DFT results

crystal & space group & system & theory & remark & result \\
\hline
Fe8Pt & I4/mmm & (100) surface, ending in 3 Fe over Fe2Pt & DFT (r2SCAN) & - & mean in-plane tensile surface stress 2.7 N/m \\
SrMg$_{2}$Bi$_{2}$ & P$\bar{3}$m1, No. 164 & Sr-site Dy, at the defect's most favorable μ limit & r2SCAN+rVV10 with HSE06 band edges & - & formation energy ΔE$_{f}$ with the Fermi level at the center of the bandgap 0.18 eV \\
BaZnSnS$_{4}$ & Fdd2, No. 43 & S-site N, Wyckoff position 16b at (0.03, 0.38, 0.63) & DD-RSH-CAM & - & (+3/+2) defect level above the top of the valence band 0.03 eV; (+3/+2) defect level below the bottom of the conduction band 4.14 eV; (+2/0) defect level above the top of the valence band 1.16 eV; (+2/0) defect level below the bottom of the conduction band 3.01 eV; (0/-1) defect level above the top of the valence band 1.86 eV; (0/-1) defect level below the bottom of the conduction band 2.31 eV \\
CaVAsO$_{6}$ & P$\bar{3}$1c, No. 163 & missing O atom, at the defect's most favorable μ limit & r2SCAN with HSE06 band edges & further charges may be stable; By its imaginary polar vibration the perfect crystal would distort at 0 K, and these numbers are for the undistorted form & formation energy (charge +2, Fermi level at VBM) -4.21 eV; formation energy (charge +1, Fermi level at VBM) -2.09 eV \\
MgHf$_{2}$In$_{3}$ & Cmmm, No. 65 & (001) surface plane, terminated by half a plane of MgIn$_{2}$ over Hf$_{2}$In & DFT (r2SCAN) & - & surface energy σ 1.36 J/m² \\
KSn(C$_{2}$O$_{4}$)F & P2$_{1}$/c, No. 14 & (101) surface plane, terminated by 2 O (out of 3 O) over SnC, C, O (out of 3 O) and OF, from the bulk band edges & hybrid DFT (HSE06) & - & electron affinity χ 2.79 eV \\
Na$_{3}$SiSe$_{4}$ & P2$_{1}$/c, No. 14 & missing Na atom, at (0.43, 0.61, 0.48) on a 4e lattice site & r2SCAN+rVV10 with HSE06 band edges & further charges may be stable & emission bandwidth at 300 K for electron capture by a center of charge 0 0.41 eV \\
Sr$_{2}$CoSbO$_{6}$ & C2/m, No. 12 & Sr vacancy ($\mathrm{V_{Sr}}$) diffusion, ion charge: 2, path: the easiest & r2SCAN+U on a learned potential's paths & - & barrier height for migration 2.91 eV \\
BaNb$_{2}$O$_{4}$ & Pbcm, No. 57 & O-site C, 4d site at (0.48, 0.65, 0.25), at the chemical potential limit giving the lowest defect formation energy & r2SCAN with HSE06 band edges & further charges may be stable & formation energy ΔE$_{f}$ with the Fermi level at the center of the bandgap 2.43 eV \\
Cu$_{2}$ZrSn & P6$_{3}$/mmc, No. 194 & neutral missing Cu atom, at the Cu-rich extreme & DFT (r2SCAN) & - & formation energy 0.21 eV \\
CdSnSbP & Cc, No. 9 & missing Sb atom & r2SCAN+rVV10 with HSE06 band edges & further charges may be stable & (0/-1) defect level above the top of the valence band 0.17 eV; (0/-1) defect level below the bottom of the conduction band 0.41 eV \\
NbSe0.5S1.5 & P63/mmc & random alloy & r2SCAN+rVV10 & - & ΔH$_{f}$ -1.17 eV/atom \\
Ca3Al2Si3O12 & Ia-3d & Si on Al's site & r2SCAN with HSE06 band edges & - & unpaired-spin count for q = +1 0.00; unpaired-spin count for q = 0 1; unpaired-spin count for q = -1 0.00 \\
Cu$_{2}$CdSiSe$_{4}$ & Pmn2$_{1}$, No. 31 & (110) surface plane, terminated by CdSe over CuSe & DFT (r2SCAN) & - & change in distance of the outermost Cd atoms from the slab midplane on relaxation -0.75 Å; change in distance of the outermost Se atoms from the slab midplane on relaxation 0.06 Å \\
antipolar orthorhombic zirconium(IV) oxide & - & missing O atom, 8c site at fractional coordinates (0.13, 0.71, 0.37), growth optimized for forming this defect & r2SCAN with HSE06 band edges & further charges may be stable & formation energy (charge +2, Fermi level at VBM) -6.60 eV; formation energy (charge +1, Fermi level at VBM) -2.95 eV; formation energy (charge 0, Fermi level at VBM) 1.19 eV \\
Zr$_{9}$Pt$_{11}$ & I4/m, No. 87 & (321) surface plane, terminated by Pt over Pt and Pt & DFT (r2SCAN) & - & electron work function 4.13 eV \\
ordered Mg$_{0.75}$Cd$_{0.25}$Te & P$\bar{4}$m2, No. 115 & native Te interstitial & r2SCAN+rVV10 with HSE06 band edges & - & unpaired-spin count for q = +2 0.00; unpaired-spin count for q = +1 1; unpaired-spin count for q = 0 0.00 \\
Mg$_{14}$CoMnO$_{16}$ & P4/mmm, No. 123 & neutral missing Mg atom, lattice site 2e, (x, y, z) = (0, 0.5, 0.5), at the Mg-rich chemical potential & r2SCAN+U & - & change in total magnetization 2 μ_B \\
BiInS$_{3}$ & P2$_{1}$/m, No. 11 & missing In atom, at the defect's most favorable μ limit & r2SCAN+rVV10 with HSE06 band edges & further charges may be stable & formation energy (charge +3, Fermi level at VBM) 0.12 eV; formation energy (charge +1, Fermi level at VBM) 0.84 eV; formation energy (charge -1, Fermi level at VBM) 2.90 eV; formation energy (charge -3, Fermi level at VBM) 4.45 eV \\
ε-Mg$_{23}$Al$_{30}$ & - & (0001) surface plane, terminated by 6 Mg over 3 Al & DFT (r2SCAN) & - & electron work function 3.50 eV \\
Ga$_{0.1}$Sc$_{0.9}$TaO$_{4}$ & P2/c, No. 13 & random solid solution & DFT (r2SCAN) & - & ΔH$_{f}$ -3.40 eV/atom \\
Sr$_{3}$ZnO$_{4}$ & Cmmm, No. 65 & (221) surface plane, terminated by O over SrZn, from the bulk band edges & DFT (r2SCAN) & - & electron affinity χ 1.57 eV \\
Y$_{2}$SnTe$_{4}$ & C2/m, No. 12 & (20$\bar{1}$) surface plane, terminated by Te over Y, from the bulk band edges & r2SCAN+rVV10 & - & electron affinity χ 4.18 eV \\
zinc-blende indium monophosphide & - & Pd interstitial & r2SCAN+rVV10 with HSE06 band edges & further charges may be stable & unpaired-spin count for q = +1 1; unpaired-spin count for q = 0 0.00 \\